First-principles data

Calculations on SnPb7Te8(3 1 1) (space group Fm-3m) (terminated by half a plane of Pb over 4 Te, from the bulk band edges) with r2SCAN+rVV10 yield an IP of 4.24 eV. Calculations on the O_F defect in AuOF (space group R-3) with HSE yield a donor level (1+/0) above Ev of 0.26 eV and a donor level (1+/0) below Ec of 2.96 eV. Calculations on an excess electron self-trapped as a small polaron in NASICON-type RbSn2P3O12 with r²SCAN yield a stabilisation energy of the self-trapped state of 0.64 eV, a level position below the CBM of 2.30 eV, a lattice distortion energy of 1.66 eV and a hopping energy barrier E_hop of 0.63 eV. Calculations on delafossite-type copper tantalum nitride(01-15) (terminated by half a plane of Cu over TaN2, from the bulk band edges) with HSE yield an IP of 5.07 eV. Calculations on the Bi_Pb defect in Pb3GeO5 (space group P2_1) (position 2a, x/a = 0.48, y/b = 0.25, z/c = 0.05) with r2SCAN with HSE06 band edges yield a donor level (1+/0) above Ev of 2.87 eV and a donor level (1+/0) below Ec of 0.44 eV. With r2SCAN+rVV10 with HSE06 band edges, we obtain for the Ga_Ti defect in Ti2RbBr9 (space group P2/c) an acceptor level (0/1-) above Ev of 0.99 eV and an acceptor level (0/1-) below Ec of 1.70 eV. Calculations on Sn3GeTe4 (space group P4/mmm) with r2SCAN+rVV10 yield a nearest-neighbour bond length d(Ge–Te) of 3.01 Å and a nearest-neighbour bond length d(Sn–Te) of 3.08 Å. Calculations on interstitial Ni (Ni_i) diffusion in YAG (garnet, +2 charge state, unpaired electrons: 2) with RPA+ on HSE06's orbitals (remark: this method missed its lab check) yield an E_mig for diffusion in three dimensions of 0.85 eV.